Simulation summary

We ran r2SCAN on hexagonal Sc4GeTe3 (P63/mmc, No. 194) and found that its magnetic moment per atom is 0.00 μ_B/atom.
We ran r2SCAN on the (110) surface of alpha-ZrSi (Pnma) and found that its E_surf is 1.84 J m-2.
We ran r²SCAN+rVV10 on hexagonal HfSe (P-6m2, No. 187) and found that its heat of formation is -1.38 eV/atom.
When triclinic Mg3Al4Mo(HPO4)4(PO4)4·8H2O (P1, No. 1) is calculated with r2SCAN, the heat of formation is -2.04 eV/atom.